{"compound": "RePtFe₂", "space_group": "#12", "method": "PET-OMat-S (machine-learned potential)", "remark": "not the ground state", "V/N [A^3/atom]": 12.8}